Computed values

Compound & Case & Theory & Remark & E_FS − E(DB⁰) − E(H2, gas) [eV] & E(separated products) − E(separated reactants) [eV] \\
\hline
an N dangling bond (backed by three Ga) near the interface of Al2O3 on GaN(0001) & 1.0 Å into the GaN from interface 2, the N face, (000-1), of GaN against Al2O3, total charge 0, reaction: N• + H2 → N-H + H & RPBE & one path at one site in one model; not checked against measurements & 0.43 & 0.01 \\